r²SCAN with HSE06 band edges run on pyrite-type SnO2 (Pa-3), Sn vacancy, in the growth that favours it most (remark: further charges may be stable) finished: energy of defect formation with the Fermi level at the gap centre = 7.80 eV
r2SCAN run on LiDySn (P63mc), (0001) face, terminated by 3 Li over Sn and, on the other side, terminated by 4 Dy over Li finished: surface energy averaged over both terminations = 1.44 J/m^2, average of the principal surface stresses (mean of both faces, tension positive) = 0.7 N/m
r2SCAN run on Cr2N (P-31m), dilute Al solute (remark: it replaces Cr) finished: solution energy at the solubility limit = 1.65 eV, misfit volume ΔV = 1.9 Å³ per solute atom
r2SCAN run on In0.75V0.25N (P63mc), random solid solution finished: average first-neighbour In–N interatomic distance = 2.17 Å, average first-neighbour V–N interatomic distance = 1.99 Å
DD-RSH-CAM run on KPO3 (P21/c), F at the O position, 4e site (0.27, 0.55, 0.03) finished: trap level E_t − E_v (1+/1−) = 6.80 eV, trap depth E_c − E_t (1+/1−) = 3.58 eV
r2SCAN run on MnCoP (Pnma), (001) surface, ending in Mn over P finished: local moment on the manganese atoms nearest the surface = 3.84 μ_B
r²SCAN+rVV10 run on Cu(SCN)2 (P-1), (101) surface, ending in Cu(SCN)2 over Cu(SCN)2, from the bulk band edges finished: E_vac − E_CBM = 5.50 eV
r²SCAN+rVV10 run on CuHg2AlSe4 (I-4), neutral Se vacancy, selenium-rich environment (remark: ends as Hg on Se's site beside a vacancy of Hg) finished: formation energy before relaxation = 3.35 eV, ΔM_tot = 0.0 μ_B
DD-RSH-CAM run on Y2OS2 (P21/c), S vacancy, 4e site (0.42, 0.22, 0.47) (remark: further charges may be stable) finished: trap level E_t − E_v (2+/1+) = 2.47 eV, trap depth E_c − E_t (2+/1+) = 1.58 eV, trap level E_t − E_v (1+/0) = 3.08 eV, trap depth E_c − E_t (1+/0) = 0.97 eV
HSE06 run on alpha-Al2O3 (R-3c), pair made of N at the O position and C at the O position finished: binding energy E_b for neutral pair from neutral constituents (energy cost of separating the pair) = 2.22 eV
HSE06 run on HfO2 (Pca21), pair made of Y at the Hf position and Sr at the Hf position (remark: shallow levels aren't counted) finished: minimum stable charge = -3 e
r2SCAN run on W17O47 (P2/m), (001) face, terminated by O over O and WO finished: electron work function = 6.39 eV
r²SCAN with HSE06 band edges run on AuGaS2 (Cc), Au vacancy, Δμ at the growth limit of lowest defect ΔH_f finished: ΔE_f(q = 0) with the Fermi energy at the VBM = 0.80 eV, ΔE_f(q = -1) with the Fermi energy at the VBM = 0.87 eV
HSE06 run on PtF4 (Fdd2), Mn at the Pt position (remark: further charges may be stable) finished: trap level E_t − E_v (0/1−) = 2.34 eV, trap depth E_c − E_t (0/1−) = 1.10 eV
r2SCAN run on Fe3Ga4 (C2/m), (11-1) face, terminated by FeGa over FeGa and Ga and, on the other side, terminated by Fe over FeGa finished: surface energy averaged over both terminations = 1.49 J/m^2, average of the principal surface stresses (mean of both faces, tension positive) = 0.9 N/m
r²SCAN+rVV10 with HSE06 band edges run on defect chalcopyrite ZnGa2Te4, N at the Te position, Δμ at the growth limit of lowest defect ΔH_f (remark: further charges may be stable) finished: energy of defect formation with the Fermi level at the gap centre = 2.12 eV
HSE06 run on zincblende CdTe (F-43m), pair made of a Cd vacancy and P at the Te position (remark: P_Te–v_Cd can rearrange into a lower defect) finished: defect magnetic moment μ in the q = -2 state = 1 μ_B
r²SCAN with HSE06 band edges run on Al7BN8 (Cm), Na at the B position, Δμ at the growth limit of lowest defect ΔH_f (remark: further charges may be stable) finished: ΔE_f(q = 0) with the Fermi energy at the VBM = 1.91 eV, ΔE_f(q = -1) with the Fermi energy at the VBM = 3.28 eV, ΔE_f(q = -2) with the Fermi energy at the VBM = 5.00 eV
HSE06 run on Ag2MnTeO6 (R3), (0001) surface, ending in Ag over 3 O and Te, from the bulk band edges finished: ionization potential (IP) = 5.93 eV
r2SCAN run on SrNb8O14 (Pbam), (010) face, terminated by half a plane of O over O, from the bulk band edges finished: E_vac − E_CBM = 5.39 eV
HSE06 run on wurtzite GaN (P63mc), Bi on Ga's site (remark: further charges may be stable) finished: ZPL of the conduction-band-to-defect transition (initial charge state +2) = 1.82 eV, Franck-Condon shift d_FC for capture of an electron by a center of charge +2 = 0.65 eV, mean energy of the phonons coupled to electron capture by a center of charge +2 = 80 meV, lower limit of the Huang-Rhys parameter for electron capture at q = +2 = 8.2, classical barrier for nonradiative electron capture in the +2 charge state = 0.53 eV, free-to-bound emission peak (radiative electron capture, initial q = +2) = 1.17 eV
r2SCAN run on Pr2Pd2In (P4/mbm), (110) face, terminated by Pr over 2 In and, on the other side, terminated by Pd over Pr2Pd2 finished: surface energy averaged over both terminations = 1.12 J/m^2, average of the principal surface stresses (mean of both faces, tension positive) = 0.9 N/m
r²SCAN with HSE06 band edges run on Mg2ZnO3 (P-3m1), Al at the Zn position finished: trap level E_t − E_v (1+/0) = 4.94 eV, trap depth E_c − E_t (1+/0) = 0.02 eV
r²SCAN+rVV10 run on Sr2FeIr (R3m) finished: repeat distance per layer in the bulk = 8.20 Å, d_min (interlayer, atom to atom) = 4.59 Å